Computed values

Ag2PdO2 (space group C2/m), (110) surface, 5.6 Å film
functional: r²SCAN
remark: doubtful: the cells may differ in a second way, such as a distortion that only some of them made, so their differences needn't come from the stated change
surface energy: 1.33 J/m2

Al4Zr2C5 (space group R-3m), B substituting for C (next to 5 Al), 1 in 15
functional: HSE
substitution energy: 2.65 eV

NiCu2Al2, thin film exposing the (010) face, film thickness ca. 7 Å, Miller indices {001} in the underlying tetragonal lattice, Sn substitution at the outermost Al positions
functional: r²SCAN
remark: doubtful
density of states within about 0.2 eV of the Fermi level: 0.421 states/eV per atom

Ca4SnGeTe6 (space group C2/m, No. 12)
functional: PBE0
shear modulus (Hill average): 26.19 GPa
Young's modulus (Hill average): 65.04 GPa
highest zone-centre vibration of the computed cell: 202.7 cm⁻¹
Poisson's ratio (Hill average): 0.242
longitudinal speed of sound in a polycrystal: 3.968 km/s
transverse speed of sound in a polycrystal: 2.315 km/s

HfTi3S8 (space group R-3m, No. 166)
functional: r²SCAN
bulk modulus: 53 GPa

HfZrZn4 (space group F-43m, No. 216), neutral Zn antisite on the Zr site, 24-site supercell, all Δμ = 0 relative to the elemental phases
functional: mBEEF
remark: doubtful: it includes the strain energy of another functional's geometry
formation energy: 0.54 eV

BaNi2Ga2 (space group I4/mmm, No. 139), (100) face, film thickness 10.4 Å
functional: HSE
remark: doubtful: it includes the strain energy of another functional's geometry
surface energy: 0.86 J/m2

MgAg2TiSe4 (space group I-4, No. 82), (100) face, film thickness 14.8 Å
functional: GGA-PBEsol
electron affinity: 5.19 eV

MgCdIr2Rh2Al2 (space group P-4m2)
functional: LAK
remark: doubtful: it includes the strain energy of another functional's geometry
energy of mixing from MgIrRhAl and CdIrRhAl in the F-43m structure: 5.733 meV/atom

NiAs-type AlP, Si replacing P, 1 of 24 replaced
functional: r²SCAN
density of states within about 0.4 eV of the Fermi level: 0.180 states/eV per atom

V3CoNi2 (space group P4/mmm, No. 123), (110) face, film thickness 7.1 Å
functional: GGA-PBEsol
density of states within about 0.2 eV of the Fermi level: 1.428 states/eV per atom

Ca2Zn3 (space group Immm), (100) surface, 4.4 Å film
functional: BEEF-vdW
remark: doubtful: it includes the strain energy of another functional's geometry
surface energy: 0.74 J/m2

orthorhombic CuGeO3 (space group Pmma, No. 51), P replacing O (3-fold site), 1 of 24 replaced
functional: optB88-vdW
remark: not the ground state; doubtful
net spin moment of the cell: 3 μB

In2Al2NAs3 (space group Amm2, No. 38)
functional: r²SCAN
density of states within about 0.4 eV of the Fermi level: 0.146 states/eV per atom

Al2GeSe (space group I-42d, No. 122)
functional: GGA-PBEsol
elastic constant C13: 45.66 GPa
elastic constant C33: 91.41 GPa
elastic constant C44: 38.90 GPa
Poisson's ratio (Hill average): 0.284
longitudinal speed of sound in a polycrystal: 5.303 km/s
transverse speed of sound in a polycrystal: 2.912 km/s

Sc2InGaN4 (space group R3m, No. 160)
functional: DFT-LDA
calculated widest gap near the Fermi level: 0.852 eV
calculated gap between filled and empty levels: 0.852 eV

AuCu5Sn6 (space group R-3, No. 148)
functional: r2SCAN+SOC
density of states within about 0.4 eV of the Fermi level: 0.316 states/eV per atom

Sr2Ca2Mg2P2BiSb (space group Cm, No. 8)
functional: SevenNet-l3i5 (machine-learned potential)
volume: 29.1 Å³/atom

Ti2Rh3Cu (space group P-3m1, No. 164)
functional: GGA-PBEsol
lowest optical phonon at the zone centre (negative if imaginary): 72.93 cm⁻¹

RuTlOCl4 (space group C2/m, No. 12), isolated sheet, 2L
functional: HSE
remark: doubtful
work function: 7.11 eV

MgIrGe (space group P4/nmm, No. 129)
functional: BLYP
density of states within about 0.2 eV of the Fermi level: 0.420 states/eV per atom

Ba2Cd2As3 (space group C2/m, No. 12), Zn replacing Cd (site 2 of 2), 1 of 12 replaced
functional: r²SCAN
lattice constant a: 17.32 Å
lattice constant b: 4.570 Å
lattice constant c: 12.79 Å
mean distance from the doped site to its 4 nearest neighbours: 2.660 Å
change in volume per atom: -0.737 %

Ca3ZnO (space group R-3m, No. 166)
functional: r²SCAN
density of states within about 0.4 eV of the Fermi level: 0.548 states/eV per atom

RuPS (space group P2_1/c, No. 14), (100) face, film thickness 16.0 Å
functional: rev-vdW-DF2
ionization potential: 5.47 eV

HfZr2SnO8 (space group P-42m)
functional: AM05
remark: doubtful
hole mass (harmonic mean over directions): 1.835 m_e

ZrTi3N (space group Pm-3m, No. 221), neutral Ti vacancy, 40-site supercell, all Δμ = 0 relative to the elemental phases
functional: r2SCAN+D3(BJ)
remark: doubtful
formation energy: 3.59 eV

BaSr3Pd (space group I4mm, No. 107), neutral Ba interstitial, 25-site supercell, all Δμ = 0 relative to the elemental phases
functional: r2SCAN+SOC
remark: doubtful: it includes the strain energy of another functional's geometry
formation energy: 1.57 eV

BaIrPdO6 (space group P312, No. 149)
functional: HSE
largest spin moment on one atom: 1.328 μB

GaB2P3 (space group Cm, No. 8), neutral P vacancy (site 1 of 6), 24-site supercell, all Δμ = 0 relative to the elemental phases
functional: SOGGA
remark: doubtful: the cell, or its vacuum, may be too small for this result
formation energy: 4.35 eV

In2PSb (space group P1, No. 1)
functional: r²SCAN
lattice constant a: 6.220 Å
lattice constant b: 7.599 Å
lattice constant c: 8.815 Å

VSnS2Se2 (space group P-3m1), Cr substituting for V, 1 in 4
functional: PBEsol+DMFT
largest lasting moment of a d shell in the paramagnet: 3.046 μB
largest instantaneous moment of a d shell: 3.312 μB

K2LiScCl6 (space group I4/m, No. 87), (100) face, film thickness 3.4 Å
functional: HSE
calculated smallest direct gap: 3.739 eV